{"compound": "NbRu2Ge", "space_group": "Fm-3m", "method": "r2SCAN meta-GGA", "computed band gap [eV]": 0.00}